First-principles data

[DFT-HSE06] HfZrO4 (Pc), Ga on Hf's site, polar orthorhombic phase, Hf and Zr in alternate (001) planes, charge +1, spin 1, about C1 symmetry, nucleus: O with 1 Ga at 1.95 Å and 2 Zr at 2.05 to 2.20 Å, 2.73 Å from the atom with the most spin (remark: a lower, rearranged state exists): ¹⁷O hyperfine coupling (Axx + Ayy + Azz)/3 = -2.87 MHz, electron–nuclear dipolar coupling constant T for ¹⁷O (A∥ = A_iso + 2T) = -3.42 MHz, quadrupolar coupling constant χ of oxygen-17 = -3.09 MHz, asymmetry parameter η = 0.66, net unpaired spin inside the atomic Voronoi polyhedron = 0.040 electrons, integrated s spin density inside the atomic PAW sphere = 0.001 electrons
[r2SCAN+rVV10] perovskite phase of CaTiO₃, (110) film clamped to the lattice of SrRuO3, space group Pna21, pseudocubic axes a ≤ b (remark: not checked against measurements): average polar shift of Ti in the a direction = 0.000 Å, b component of the average Ti polar displacement = 0.000 Å, polar displacement parallel to c averaged over titanium sites = 0.118 Å
[optB88-vdW//r2SCAN+rVV10] OH-terminated amorphous SiO₂ (4.1 OH nm⁻²), reaction O-[C3H9Si]* + Ir(acac)3 → O-Ir(acac)2* + [C3H9Si]acac (Ir(acac)3 = tris(acetylacetonato)iridium) at a full inhibitor layer of (dimethylamino)trimethylsilane (bound by SiMe3(NMe2) + H* → SiC3H9* + C2H7N; 2.8 per nm²), less one molecule per cell,, slab cell with a surface area of 1.45 nm² (remark: not checked against measurements; one patch of a glass that a learned potential made; the slab has a lower form): adsorbed-product state energy with respect to the isolated reactants = 1.25 eV, reaction energy to the fully separated products, referenced to the separated reactants = 2.23 eV
[rev-vdW-DF2] AlCl₃/Ni(100), clean surface, molecular adsorption, coverage 1.04 nm⁻² (remark: the same calculation in r2SCAN+rVV10 missed its lab check; counts from the monomer, though the vapour can be largely dimers; at best metastable, as a reacted form is lower in r2SCAN+rVV10): electronic adsorption energy ΔE_ads, exothermic negative = -2.17 eV
[DFT (LDA)] rutile TiO₂ with 1 Ti replaced by Hf in a supercell of 8 formula units, (110)-oriented film, pseudomorphic on RuO₂, P1 symmetry, axes of the ideal rutile cell with a ≤ b (remark: the same calculation in PBEsol on the r2SCAN+rVV10 structure missed its lab check; for one orientation of the dopants): ε∞ along a = 7.31, clamped-ion permittivity along the b axis = 7.30, cc component of the high-frequency dielectric tensor ε∞ = 8.25
[r2SCAN+rVV10//rev-vdW-DF2] the reaction SiHBr2* → SiBr2* + H* on Si-terminated C54-TiSi2(111) (remark: the same calculation in rev-vdW-DF2 missed its lab check): activation energy from the adsorbed reactant = 0.25 eV
[r2SCAN-D4//ωB97X-D3(BJ)] gas-phase ion-pair formation e⁻ + Nb(vinyl)F4 → Nb(vinyl)F3⁺ (rearranged) + F⁻ + e⁻ (remark: not checked against measurements): 0 K thermochemical threshold energy = 9.45 eV
[PBEsol on HSE06 geometries] nitrided SiO2 on the polar faces of 4H-SiC, interstitial H (charge +1; 1.6 Å into the amorphous SiO2 from the interface at the Si face (0001) of 4H-SiC; nearest its centre are H at 0.0 Å, C at 1.1 Å and H at 1.8 Å) in a stack (remark: atoms' shifts narrowly missed their lab check; one small model of the interface): defect-induced initial-state Si 2p core-level shift for one atom 3.8 Å from the defect center = 0.28 eV
[PBEsol ΔSCF on r2SCAN+rVV10 geometries] bare a-InGaZnO₄, surface O atom (bonded to Ga, Zn and In, and to Hf of the adsorbate; 1.7 Å below the adsorbate-free surface's top heavy atom) beside intact adsorbed HfCl4, coverage = 0.86/nm2 (remark: its lab check passed, but had no case like this; one small patch, and a learned potential made the glass): O 1s BE (vs. E_vac of the adsorbate-free surface, one-point calibration to experiment) = 536.52 eV, binding energy offset of the oxygen 1s photoemission peak from the substrate's own peak = 0.43 eV
[LAK] O vacancy in a stack of amorphous HfO₂ sandwiched between Ti₃AlC(001) electrodes, within the amorphous HfO₂ layer, d = 5.3 Å from the electrode's outermost plane, interface 2, 4 Hf neighbours, 7.2×10¹³ cm^-2 (remark: one site in one model; not checked against measurements): formation energy at the metal gate Fermi level, chemical potential from O₂ molecules = 6.85 eV, E_scav(O), this site → interstitial in the electrode interior (negative = exothermic) = 2.79 eV, energy to transfer this site's O onto an already vacant C site of the electrode (negative if energetically favourable) = 1.39 eV, ΔE_seg of O from this site to the nearer interface (negative = favourable) = 1.40 eV
[r2SCAN+rVV10] wurtzite AlN in which Hf replaces 8.33% of the cations and C replaces 8.33% of the anions, fully relaxed, one Al₄₄Hf₄C₄N₄₄ SQS, lowest unconstrained polarization switching pathway found for 48 f.u.: V/N_cation at the transition state = 21.93 Å3, axial ratio c/a at the transition state = 1.572, calculated band gap (at the transition state) = 3.48 eV
[r2SCAN+rVV10] otherwise H-covered Si(001) with a (2×1) reconstruction, reaction GeH2(g) → GeH2* (addition to dangling bonds; the Ge atom bridges the two sites) at the two atoms of one dimer (bare Ge and bare Ge), lateral cell area of 2.36 nm² (remark: not checked against measurements): reaction energy from separated reactants to product = -2.84 eV